Crystal	Symmetry	Functional	Result
TlIBr	I4/mmm	r2SCAN+rVV10	mass density 5.96 g/cm3; crystal binding energy relative to isolated atoms 2.39 eV/atom
Ag2SnBr6	R-3	r2SCAN+rVV10	mass density 5.31 g/cm3; crystal binding energy relative to isolated atoms 2.68 eV/atom
CmB₂C₂	P4/mbm, tetragonal	r2SCAN	mass density 9.05 g/cm3; energy above the lowest-energy combination of other phases -63 meV per atom; crystal binding energy relative to isolated atoms 6.72 eV/atom; DOS at EF 0.17 per eV per atom
MnAsF₈	C2, monoclinic	r2SCAN+U	mass density 3.76 g/cm3; energy above the lowest-energy combination of other phases 71 meV per atom
Th₂I₅BrCl₂	P1, triclinic	r2SCAN+rVV10	mass density 5.89 g/cm3; energy above the lowest-energy combination of other phases 36 meV per atom; crystal binding energy relative to isolated atoms 4.14 eV/atom
strontium ferrate(VI)	Pnma, orthorhombic	r2SCAN+U	mass density 4.20 g/cm3; energy above the lowest-energy combination of other phases 199 meV per atom
calcium manganese arsenide (CaMn₂As₂)	I4/mmm, tetragonal	r2SCAN	mass density 4.87 g/cm3; crystal binding energy relative to isolated atoms 3.69 eV/atom
W5Os3B2C5	R3m	r2SCAN	mass density 16.29 g/cm3; energy above the lowest-energy combination of other phases 81 meV per atom; crystal binding energy relative to isolated atoms 7.75 eV/atom; DOS at EF 0.25 per eV per atom
potassium fluoride (KF₃)	I4/mcm, tetragonal	r2SCAN+rVV10	mass density 2.63 g/cm3; energy above the lowest-energy combination of other phases 14 meV per atom; crystal binding energy relative to isolated atoms 2.49 eV/atom
HoAu₄ intermetallic	I4/m, tetragonal	vdW-DF3-opt2	mass density 16.83 g/cm3; energy above the lowest-energy combination of other phases -23 meV per atom; DOS at EF 0.29 per eV per atom
AgIBr	Cmce, orthorhombic	r2SCAN+rVV10	mass density 5.79 g/cm3; crystal binding energy relative to isolated atoms 2.30 eV/atom
TbAuSn intermetallic	P6₃mc, hexagonal	r2SCAN	mass density 11.15 g/cm3; energy above the lowest-energy combination of other phases 52 meV per atom; DOS at EF 0.12 per eV per atom